r2SCAN+U shifted to the HSE06 gap run on Bi2FeSnO6 (P21/c) finished: n∞ = 2.39, ε∞ = 5.71, index of refraction n for 589 nm light = 2.50, long-wavelength birefringence = 0.055, birefringence Δn at 589 nm = 0.060, Abbe value = 16